Simulation summary

r²SCAN+rVV10 run on CsKTl2Se4 (space group I4) (remark: doubtful: it includes the strain energy of another functional's geometry) finished: energy measured from that of the I422 ordering with an unlike-pair fraction of 100% = -3.240 meV per atom